First-principles data

When Pd8Sn3Pb (Pm) is calculated with PET-MAD-S 1.6 (machine-learned potential), the bulk modulus B is 114 GPa.
We ran HSE06 on CsRbAu2S4 (P4/m) and found that its bulk modulus B is 24 GPa.
When Ca6SiGeO2 (Fm-3m) is calculated with MACE-MPA-0+D3(BJ) (machine-learned potential), the bulk modulus B is 63 GPa.
We ran MACE-MPA-0 (machine-learned potential) on Ti6Si2C (P-62m, #189) and found that its bulk modulus B is 142 GPa.
When tantalum ruthenium silicide (TaRuSi) (P21/m, #11) is calculated with MACE-MPA-0 (machine-learned potential), the bulk modulus B is 214 GPa.
When MnFeCo20Ni2 (Amm2) is calculated with PET-OMat-S (machine-learned potential), the bulk modulus B is 108 GPa.
We ran SevenNet-0 (machine-learned potential) on PtPd8Zn2 (C2/m) and found that its bulk modulus B is 164 GPa.
When palladium gold tin antimonide (PdAu2Sn2Sb2) (C2/m, #12) is calculated with PBEsol, the bulk modulus B is 90 GPa.
When Co3Ag3Cu2 (R3m) is calculated with PET-OMat-S (machine-learned potential), the bulk modulus B is 127 GPa.
When ZrMnCu4 (F-43m) is calculated with LDA, the bulk modulus B is 162 GPa.
We ran PET-OMat-S (machine-learned potential) on intermetallic Mn2Fe3Ni2 (C2/m, #12) (remark: not the ground state) and found that its bulk modulus B is 80 GPa.
When intermetallic Y5PdCu4 (P4/mmm, #123) is calculated with PET-OMAD-S (machine-learned potential), the bulk modulus B is 76 GPa.
We ran PET-MAD-S 1.6 (machine-learned potential) on KHBr2 (I4/mcm, #140) and found that its bulk modulus B is 14 GPa.
When K10PdPtAg2O4 (I4/mmm) is calculated with SevenNet-0 (machine-learned potential), the bulk modulus B is 19 GPa.
When potassium sodium gold phosphide (KNa2Au3P2) (R-3m, #166) is calculated with PBEsol, the bulk modulus B is 36 GPa.
When MgSbSe2Br (C2/m, #12) is calculated with SevenNet-0 (machine-learned potential), the bulk modulus B is 17 GPa.